Simulation summary

[r2SCAN+rVV10] TiN(111), with a full layer of O in the places of the next N, and H on one O in three, reaction O-H* + WCl5 → O-WCl4* + HCl, 0.93 nm² cell (remark: other bonds change too): d(W–O) of the new bond in the product = 1.94 Å